First-principles data

Within HSE, Tb6OsO12 [No. 148] (remark: 4f levels left out) is found to have a calculated least direct gap of 1.39 eV and a calculated band gap with spin-orbit coupling of 1.42 eV. TiV3Co2AlB12 [Imm2] was studied in r²SCAN, where its density equals 5.25 g/cm³, its energy above competing phases equals 33 meV/atom, its cohesive energy equals 6.18 eV/atom and its states at Fermi level equals 0.28 per eV per atom. Ca6La4Y2O15 [No. 12] was studied in r²SCAN, where its formation energy equals -3.45 eV/atom. Within r²SCAN, Co10Ni2Pd4N3 [No. 139] is found to have a volume of 11.1 Å³/atom. LiMg7Fe8Ge8 [No. 99] was studied in r²SCAN, where its shear modulus equals 43 GPa and its Young's modulus equals 108 GPa. CaGa2GeN4 [No. 4] was studied in the learned potential PET-MAD, at its own relaxed structure and not DFT's, where its volume in a learned potential, at its own relaxed structure equals 12.63 Å³ per atom, its formation energy in a learned potential, at its own relaxed structures equals -0.621 eV per atom and its energy above rivals in a learned potential, at its own relaxed structures equals 105 meV per atom. Within r2SCAN+rVV10, WSe2 [No. 157] is found to have a formation energy of -0.46 eV/atom. Experiment gives WSe2 (P63/mmc) a formation enthalpy of -190.2 kJ/mol (298.15 K, third-law evaluation of vapour pressures at 1173-1423 K, uncertainty 10 kJ/mol, Knudsen effusion). CaAu3BiF2 [No. 6] was studied in r²SCAN, where its formation energy equals -1.76 eV/atom. Within r2SCAN+rVV10, MgHg3O4 [No. 12] is found to have a volume of 15.0 Å³/atom. The (10-14) surface of TcAlC2 [P63/mmc] was studied in r²SCAN, where its surface energy equals 2.65 J/m2. Y2O2Se [No. 139] was studied in r2SCAN+rVV10, where its calculated band gap equals 2.63 eV. Within r²SCAN, TiNb2Mn4Zn [P4/mmm] is found to have a net magnetic moment of 0.00 μB/atom. ScVCoB6 [No. 51] was studied in r²SCAN, where its density equals 4.90 g/cm³, its energy above competing phases equals 0 meV/atom, its cohesive energy equals 6.31 eV/atom and its states at Fermi level equals 0.36 per eV per atom. Within r²SCAN, Y4O5 [No. 5] is found to have a net magnetic moment of 0.00 μB/atom. the HfTi5Cr6Ge6(231) surface [No. 38] was studied in r²SCAN, where its surface energy equals 1.82 J/m2. Within r²SCAN, TlYbZnCl7 [P-1] is found to have a density of 3.88 g/cm³, an energy above competing phases of 21 meV/atom, a cohesive energy of 3.10 eV/atom and a states at Fermi level of 0.29 per eV per atom. Zr4TaB2 [No. 194] was studied in r²SCAN, where its volume equals 18.2 Å³/atom. Within r2SCAN0, rock-salt MgO is found to have a net magnetic moment of 0.00 μB/atom. Within r2SCAN+rVV10, Ba3MgTe4 [No. 11] is found to have a volume of 38.6 Å³/atom. Within r²SCAN, Li3YMn2Zr2N6 [No. 7] is found to have a net magnetic moment of 0.00 μB/atom. PdB [No. 225] was studied in r²SCAN, where its net magnetic moment equals 0.00 μB/atom. La3NiAlSe7 [No. 173] was studied in r²SCAN, where its net magnetic moment equals 0.00 μB/atom. the HfTi2O6(11-2) surface [No. 12] was studied in r²SCAN (remark: perhaps lowered by a distortion), where its surface energy equals 1.01 J/m2. Si3N4 [No. 31] was studied in r²SCAN, where its density equals 3.22 g/cm³ and its cohesive energy equals 5.89 eV/atom. In experiments on Si3N4 (α, P31c), the cohesive energy is 3993.2 kJ/mol, or 5.9124 eV per atom. In experiments on Si3N4 (β, P63/m), the density is 3.187 g/cm³ (X-ray density). YAg3PdO4 [No. 146] was studied in r2SCAN+rVV10, where its formation energy equals -1.26 eV/atom. orthorhombic BeSiN2 [Pna21] was studied in r²SCAN, where its density equals 3.24 g/cm³, its energy above competing phases equals -143 meV/atom and its cohesive energy equals 5.91 eV/atom. Experimentally, it has a density of 3.24 g/cm³ (298 K, X-ray). Ag5Au3Te4 [No. 80] was studied in HSE, where its calculated least direct gap equals 0.91 eV. Within r2SCAN+rVV10, V2O5 [No. 8] is found to have a density of 3.43 g/cm³, an energy above competing phases of 42 meV/atom and a cohesive energy of 5.88 eV/atom. When V2O5 (Pmmn) is measured, the density is 3.4 g/cm³ (given as relative density) and the cohesive energy is 5.68 eV per atom (atomization enthalpy at 298 K, from measured heats, thermochemical cycle). ZnGeSb2 [R3m] was studied in r2SCAN+rVV10, where its volume equals 28.2 Å³/atom. RuRhInSb4 [No. 2] was studied in r2SCAN+rVV10, where its formation energy equals -0.31 eV/atom. In4AlN5 [No. 119] was studied in r²SCAN, where its formation energy equals -0.12 eV/atom. Within r²SCAN, ZnScNb2N5 [Cm] is found to have a volume of 12.1 Å³/atom.